crystal  case  functional  shortest non-bonded adsorbate H to surface F distance [Å]  largest change in Si-N bond length on adsorption [Å]
SiMe3(NMe2) adsorbed on fluorinated α-Al2O3(0001), with 15.3 bridging F per nm²  coverage 0.73 × 10¹⁴ cm⁻², molecular state  r2SCAN+rVV10  2.54  0.013